Computed values

Ta15PdAg16O47F [P1, #1], (121) face / r²SCAN (remark: may be polar) / E_surf: 1.13 J/m^2
Pt7RuV4 [Cmm2, #35], (011) face / LDA / E_surf: 2.71 J/m^2